Q: What does HSE06-D3(BJ)//r2SCAN+rVV10 give for the reaction [C4H10O3Si]H* + HfCl4 → [C4H10O3Si]HfCl3* + HCl at a full inhibitor layer of butyltrihydroxysilane (bound by Si(nBu)(OH)3 + OH* → SiC4H11O3* + H2O; 4.2 per nm²), less one molecule per cell, on amorphous HfO2 with 6.7 OH per 100 Å² of surface (surface cell area 1.19 nm²) (remark: not checked against measurements; one patch of a glass that a learned potential made; the reference layer relaxed to a lower form)?
A: The reaction energy to the fully separated products, referenced to the separated reactants is -0.26 eV.

Q: What does rev-vdW-DF2//r2SCAN+rVV10 give for the reaction AlH3(NMe3) → AlH3* + NMe3* (AlH3(NMe3) = trihydrido(trimethylamine)aluminium) at a full inhibitor layer of aniline (bound by aniline → C6H6N* + ½ H2; 4.5 per nm²) on clean TiN(100) (surface cell area 1.78 nm²) (remark: not checked against measurements; other bonds change too; the inhibitors move aside, over an unknown barrier)?
A: The E(adsorbed products) − E(separated reactants) is 0.77 eV.

Q: What does optB88-vdW//r2SCAN+rVV10 give for the reaction Mn(iPr-amd)2 → Mn(iPr-amd)* + iPr-amd* (Mn(iPr-amd)2 = bis(N,N'-diisopropylacetamidinato)manganese) on pristine Cu(111) (surface cell area 1.48 nm²) (remark: not checked against measurements)?
A: The E(adsorbed products) − E(separated reactants) is -2.26 eV.

Q: What does r2SCAN+rVV10 give for the reaction Hf(NEtMe)4 → Hf(NEtMe)3* + NEtMe* (opening one of the surface's Si-O bonds; Hf(NEtMe)4 = tetrakis(ethylmethylamido)hafnium) on Si-CH3-terminated amorphous SiO2 (4.1 groups per nm²) (surface cell area 1.45 nm²) (remark: not checked against measurements; may include the release of crowding strain; one patch of a glass that a learned potential made; the slab may have a lower form)?
A: The energy of the adsorbed products relative to the separated reactants, with surface annealing is -0.50 eV.

Task: estimate the r2SCAN+rVV10 result for the reaction MoO2(acac)2 → MoO(acac)2* + O* (MoO2(acac)2 = bis(acetylacetonato)dioxomolybdenum) at a full inhibitor layer of aniline (bound by aniline → C6H6N* + ½ H2; 2.7 per nm²) on pristine W(110) (surface cell area 1.48 nm²) (remark: not checked against measurements).
Answer: E(adsorbed products) − E(separated reactants) -3.25 eV